Calculated properties

Formula, System, Functional, Remark, "Energy of formation from Ru(s), CH4(g) and H2(g) [eV]"
Ru(CH2CHCHCH2) on O/Ru(10-15) at an O precoverage of 8.9 atoms/nm², lateral cell area: 1.35 nm², RPBE//rev-vdW-DF2, "the same calculation in rev-vdW-DF2 missed its lab check on clean surfaces; the layer rearranges into a higher form than its reference, and a lower one may exist; the search may have missed a lower arrangement of the layer", 4.91